Simulation summary

Crystal & Case & Method & Remark & Result \\
\hline
chlorinated α-Al2O3(0001), with 5.1 terminal Cl and 5.1 bridging OH per nm² & C atom (in C4H10AlO; bonded to 3 H and C; 1.4 Å above the adsorbate-free surface's top heavy atom) of the adsorbed product of the step O-H* + AlMe2(OiPr) → O-AlMe(OiPr)* + CH4, coverage 0.73 per nm² & r2SCAN ΔSCF on r2SCAN+rVV10 geometries & not checked against measurements; the product may have lower forms & core-level C 1s binding-energy shift (relative to C bonded to 3 H and C in gaseous AlMe2(OiPr)) 0.53 eV; initial-state part of the C 1s shift (relative to C bonded to 3 H and C in gaseous AlMe2(OiPr)) 1.46 eV; final-state (screening) part of the C 1s shift (relative to C bonded to 3 H and C in gaseous AlMe2(OiPr)) -0.93 eV \\
β-Si3N4(0001) (6.0 OH/nm², 6.0 NH/nm²) & C atom (in C12H33HfN4; bonded to 3 H and C; one of 4 alike) of reacted Hf(NEtMe)4 (turned into C12H33HfN4 (with H from the slab, on O)), surface coverage 0.67 nm⁻² & HSE06 ΔSCF on r2SCAN+rVV10 geometries & not checked against measurements; the surface is metastable, as it has a lower form; other products may be lower & core-level C 1s binding-energy shift (relative to C bonded to 3 H and C in gaseous Hf(NEtMe)4) 0.31 eV \\
uncovered (110) face of molybdenum & C atom (bonded to 3 H and N) of intact adsorbed MeNH2, surface coverage 0.89 nm⁻² & PBEsol ΔSCF on r2SCAN+rVV10 geometries & not checked against measurements & core-level C 1s binding-energy shift (relative to C bonded to 3 H and N in gaseous MeNH2, after adding the adsorbate-free surface's work function) -1.03 eV \\
F-terminated m-HfO2(-111) (18.3 F nm⁻²) & C atom (bonded to 3 H and Al; one of 2 alike) of intact adsorbed AlMe2(OiPr), surface coverage 0.76 nm⁻² & r2SCAN ΔSCF on r2SCAN+rVV10 geometries & not checked against measurements; the surface is metastable, as it has a lower form; a bond of the surface opens & core-level C 1s binding-energy shift (relative to C bonded to 3 H and Al in gaseous AlMe2(OiPr)) -0.12 eV; initial-state part of the C 1s shift (relative to C bonded to 3 H and Al in gaseous AlMe2(OiPr)) 0.80 eV; final-state (screening) part of the C 1s shift (relative to C bonded to 3 H and Al in gaseous AlMe2(OiPr)) -0.92 eV \\
Ru(0001)-(2×2) with 0.25 ML of O in hcp sites & C atom (in C9H15Pt; bonded to 3 H and Pt; one of 3 alike) of the adsorbed product of the step Pt(MeCp)Me3 → C9H15Pt* + H* (Pt(MeCp)Me3 dissociates at a C-H bond of the ring's methyl), surface coverage 0.99 nm⁻² & RPBE ΔSCF on r2SCAN+rVV10 geometries & not checked against measurements; the product may have lower forms; a charge-transfer final state, so the main line may lie higher & core-level C 1s binding-energy shift (relative to C bonded to 3 H and Pt in gaseous Pt(MeCp)Me3, after adding the adsorbate-free surface's work function) -0.15 eV \\
hydroxylated monoclinic ZrO2(-111) surface (4.5 bridging OH/nm²) & C atom (bonded to 3 H and O) of intact adsorbed Hf(MeCp)2Me(OMe), surface coverage 0.75 nm⁻² & HSE06 ΔSCF on r2SCAN+rVV10 geometries & not checked against measurements & core-level C 1s binding-energy shift (relative to C bonded to 3 H and O in gaseous Hf(MeCp)2Me(OMe)) -0.95 eV \\
bare Cu2O(111) & C atom (bonded to 3 H and C; one of 2 alike) of intact adsorbed iPrOH, coverage 0.81 per nm² & PBEsol ΔSCF on r2SCAN+rVV10 geometries & not checked against measurements; another termination may be more stable; the surface is metastable, as it has a lower form; includes a rearrangement of the slab & core-level C 1s binding-energy shift (relative to C bonded to 3 H and C in gaseous iPrOH, a mean over 2 such atoms) -0.45 eV \\
bare Co(0001) & C atom (bonded to 2 H and 2 C; one of 2 alike) of intact adsorbed BuSH, coverage 1.19 per nm² & PBEsol ΔSCF on r2SCAN+rVV10 geometries & not checked against measurements; at best metastable, as a reacted form is lower; the hole is probably overscreened in this small cell & core-level C 1s binding-energy shift (relative to C bonded to 2 H and 2 C in gaseous BuSH, the lower in binding energy of 2 such, after adding the adsorbate-free surface's work function) -0.67 eV \\
InGaZnO4 (amorphous, 6.9 surface OH per nm²) & C atom (in C12H29N3Ta; bonded to 3 H and C; one of 7 alike) of the adsorbed product of the step O-H* + Ta(NtBu)(NEt2)3 → O-Ta(NtBu)(NEt2)2* + HNEt2, surface coverage 0.86 nm⁻² & PBEsol ΔSCF on r2SCAN+rVV10 geometries & not checked against measurements; one small patch, and a learned potential made the glass; the surface is metastable, as it has a lower form; the product may have lower forms & core-level C 1s binding-energy shift (relative to C bonded to 3 H and C in gaseous Ta(NtBu)(NEt2)3, C-C 1.53 Å) -0.51 eV \\
clean RuAl(110) & C atom (bonded to H and 2 C, and to Ru of the surface) of intact adsorbed (2,4-dimethylpentadienyl)(ethylcyclopentadienyl)ruthenium, surface coverage 1.00 nm⁻² & r2SCAN ΔSCF on r2SCAN+rVV10 geometries & not checked against measurements; partly dissociated, with a bond stretched by over 18% & core-level C 1s binding-energy shift (relative to C bonded to H, 2 C and Ru in gaseous Ru(EtCp)(dmpd), 1.43, 1.43 and 2.18 Å from its heavy neighbours, after adding the adsorbate-free surface's work function) -1.11 eV; initial-state part of the C 1s shift (relative to C bonded to H, 2 C and Ru in gaseous Ru(EtCp)(dmpd), 1.43, 1.43 and 2.18 Å from its heavy neighbours, after adding the adsorbate-free surface's work function) 1.27 eV; final-state (screening) part of the C 1s shift (relative to C bonded to H, 2 C and Ru in gaseous Ru(EtCp)(dmpd), 1.43, 1.43 and 2.18 Å from its heavy neighbours, after adding the adsorbate-free surface's work function) -2.38 eV \\
uncovered (111) face of copper & C atom (bonded to 2 H, C and S; one of 2 alike) of intact adsorbed Et2S, surface coverage 1.14 nm⁻² & PBEsol ΔSCF on r2SCAN+rVV10 geometries & not checked against measurements & core-level C 1s binding-energy shift (relative to C bonded to 2 H, C and S in gaseous Et2S, after adding the adsorbate-free surface's work function) -0.82 eV \\
clean β-Ga2O3(010) surface & C atom (bonded to 3 H and N; 2.6 Å above the adsorbate-free surface's top heavy atom; one of 5 alike) of intact adsorbed HfCp(NMe2)3, surface coverage 0.73 nm⁻² & PBEsol ΔSCF on r2SCAN+rVV10 geometries & not checked against measurements; the surface is metastable, as it has a lower form; partly dissociated, with a bond stretched by over 18%; a bond of the surface opens & core-level C 1s binding-energy shift (relative to C bonded to 3 H and N in gaseous HfCp(NMe2)3) 0.58 eV \\